Computed values

Compound  Symmetry  System  Theory  Energy per atom referenced to the R3-ordered phase with 70% unlike pairs [meV atom⁻¹]
Li<sub>2</sub>NbBiO<sub>6</sub>  R3, #146  R3 order with 40% unlike pairs  PET-OMAD-S (machine-learned potential)  67.30